C7H17CoF3N5O6S [P21] was studied in r2SCAN+rVV10, where its number of electrons in occupied 2p states per N atom equals 4.0, its band center ε_2p − E_VBM of occupied N states equals -5.55 eV, its number of electrons in occupied 1s states per H atom equals 0.6, its band center ε_1s − E_VBM of occupied H states equals -6.11 eV, its number of electrons in occupied 3p states per S atom equals 1.4 and its band center ε_3p − E_VBM of occupied S states equals -6.77 eV. tetragonal YSc2Mg5 intermetallic [I4/mmm, No. 139] was studied in DFT-r2SCAN, where its number of electrons in occupied 4d states per Y atom equals 3.0, its occupied Y 4d band centre relative to E_F equals -1.17 eV, its number of electrons in occupied 3d states per Sc atom equals 2.1 and its occupied Sc 3d band centre relative to E_F equals -0.95 eV. rhombohedral Br2FU [R3m, No. 160] was studied in r2SCAN+rVV10, where its Bader volume averaged over U sites equals 20.2 Å3, its Bader volume averaged over Br sites equals 36.4 Å3 and its Bader volume averaged over F sites equals 11.5 Å3. Within DFT-r2SCAN, CuInHfSeS2 [Cmcm] (remark: elastically unstable) is found to have a stiffness matrix element C11 of 115 GPa, a stiffness matrix element C12 of 20.2 GPa, a stiffness matrix element C13 of 15.6 GPa, a stiffness matrix element C22 of 47.1 GPa, a stiffness matrix element C23 of 17.9 GPa and a stiffness matrix element C33 of 128 GPa. Within DFT-r2SCAN, cubic Sr2PtHfO6 (strontium platinum hafnium oxide) [Fm-3m, No. 225] is found to have a conduction-band density-of-states effective mass of 4.4 m₀, an effective density of states at the conduction band edge at room temperature of 2.3e+20 cm^-3, an energy offset of the second conduction band from the first of 0.00 eV, a hole effective mass m_p* of 1.9 m₀, a valence band DOS mass of 10 m₀ and an effective density of states for holes at room temperature of 8.5e+20 cm^-3. Within r2SCAN+rVV10, rhombohedral RaHfAs2 (radium hafnium arsenide) [R-3m, No. 166] is found to have a Bader volume averaged over Ra sites of 30.4 Å3, a Bader volume averaged over Hf sites of 15.1 Å3 and a Bader volume averaged over As sites of 32.0 Å3. Within r2SCAN+U, orthorhombic KVPO4·H2O [Pmn2_1, No. 31] is found to have an average electron effective mass of 0.49 m₀. Within DFT-r2SCAN, tetragonal Ca2MnPt4Ga3 intermetallic [P-4m2, No. 115] is found to have an average volume per atom of 18.6 Å^3/atom. tetragonal Br3EuSbYb2 [P4/mmm, No. 123] was studied in DFT-HSE06, where its calculated lowest direct bandgap equals 1.03 eV. CInSc2 MAX phase was studied in DFT-r2SCAN, where its L* (CIELAB colour) equals 75, its a* value equals 0.00, its CIE b* equals 9 and its C*_ab equals 9. orthorhombic BaZr5N7 (barium zirconium nitride) [Cmcm, No. 63] was studied in DFT-r2SCAN, where its interband part of Im ε(ω) at a photon energy of 0.5 eV equals 10, its interband part of Im ε(ω) at a photon energy of 0.75 eV equals 11, its interband part of Im ε(ω) at a photon energy of 1 eV equals 12, its interband part of Im ε(ω) at a photon energy of 1.25 eV equals 2.9, its interband part of Im ε(ω) at a photon energy of 1.5 eV equals 1.5 and its interband part of Im ε(ω) at a photon energy of 2 eV equals 0.95. monoclinic Na2LaPuO6 (sodium lanthanum plutonium oxide) [P2_1/c, No. 14] was studied in r2SCAN+U, where its Bader volume averaged over Na sites equals 8.6 Å3, its Bader volume averaged over La sites equals 19.1 Å3, its Bader volume averaged over Pu sites equals 13.0 Å3 and its Bader volume averaged over O sites equals 15.8 Å3. Y4CSb2 [I4/mmm] was studied in r2SCAN+rVV10, where its average volume per atom equals 25.4 Å^3/atom. rhombohedral Cs2NpIr3O12 (cesium neptunium iridium oxide) [R-3m, No. 166] was studied in DFT-r2SCAN, where its bare plasma frequency ω_pl equals 1.71 eV, its root mean square (RMS) electron velocity on the Fermi surface equals 2.41 ×10⁵ m/s, its bulk resistivity × electron mean free path equals 44.7 ×10⁻¹⁶ Ω m², its lowest plasma frequency ω_p equals 0.86 eV, its ω_p,max equals 2.00 eV and its figure of merit ρλ along the optimal transport axis equals 34.4 ×10⁻¹⁶ Ω m². Rb3KTl2Br6 [C2/m] was studied in r2SCAN+rVV10, where its energy separation between the two highest valence bands equals 0.00 eV. Within DFT-r2SCAN, orthorhombic Ni3Pt13 intermetallic [Amm2, No. 38] is found to have a shortest Ni–Pt bond length of 2.68 Å and a shortest Pt–Pt distance of 2.68 Å.